PBEsol+SOC run on RbFeGaF₆ (P312) (remark: doubtful: the gap is so narrow that the bands may be crossed or inverted) finished: computed band gap = 0.1 eV